Calculated properties

compound	case	method	remark	result
decomposition of adsorbed Hf(NH2)I3 to adsorbed HfI3 and adsorbed NH2 on Hf/N-terminated HfN(100)	-	r2SCAN+rVV10//rev-vdW-DF2	this method puts whole depositions too far uphill	reaction energy (each species adsorbed separately) 1.21 eV
O vacancy near the interface of SiO2 on polar Al0.25Ga0.75N surfaces	5.9 Å into the amorphous SiO2 from interface 1, the metal face, (0001), of Al0.25Ga0.75N against SiO2, total charge 0, reaction: among the atoms of Si-Si + H2, a step that breaks H-H and forms Si-H and Si-H	HSE06	one path at one site in one model; a more direct path may be much lower; may include a change elsewhere in the stack; the reactants have a lower arrangement; not checked against measurements	forward barrier 1.53 eV